F on O's site in amorphous In-Ga-Zn oxide (In:Ga:Zn = 2:2:1), at an O site originally bonded to Ga at 1.83 Å, Ga at 1.87 Å, In at 2.19 Å, Fermi level at the conduction band minimum, against ½F2 and ½O2 | HSE06 (relaxed in HSE06) (remark: a learned potential made the glass; not checked against measurements; one site in one model) | formation energy in charge state +1 -0.57 eV | formation energy in charge state -1 0.51 eV
Ta((CH3)3CN)(N(CH3)2)3(NH) adsorbed on N-terminated ε-TaN(10-11) | r2SCAN+rVV10//rev-vdW-DF2 (remark: the same calculation in rev-vdW-DF2 missed its lab check) | energy of formation from Ta(s), CH₄(g), NH₃(g) and H₂(g) 3.14 eV
CH3C(CH)OH adsorbed on Ni(111) | RPBE//rev-vdW-DF2 (remark: the same calculation in rev-vdW-DF2 missed its lab check) | reaction energy to form it from the gases CH₄, H₂O and H₂ 3.97 eV
CH₂C on Ru(101̄5) | rev-vdW-DF2 (remark: this method missed its lab check) | ΔE_form (ref. CH₄(g) and H₂(g)) 1.14 eV
atomic H adsorbed on N/Ti-terminated TiN(100) | optB88-vdW//rev-vdW-DF2 (remark: the same calculation in rev-vdW-DF2 missed its lab check) | reaction energy of formation from gaseous H₂ 0.19 eV
TiI₂ on (131)-oriented C54 TiSi₂ with a mixed Si/Ti terminating layer (crystal axes chosen so that a < b < c) | r2SCAN+rVV10//rev-vdW-DF2 (remark: the same calculation in rev-vdW-DF2 missed its lab check) | formation energy, ΔE_form, using solid Ti, HI gas and H₂ gas as references -5.56 eV
cyclo-[CH(Si)CHCHCHCH] on Si-terminated CoSi₂(111) | RPBE//rev-vdW-DF2 (remark: the same calculation in rev-vdW-DF2 missed its lab check) | reaction energy to form it from the gases SiH₄, CH₄ and H₂ 6.17 eV
CHCHCHCHCCC on Mo(110) | rev-vdW-DF2 (remark: this method missed its lab check) | ΔE_form (ref. CH₄(g) and H₂(g)) 5.63 eV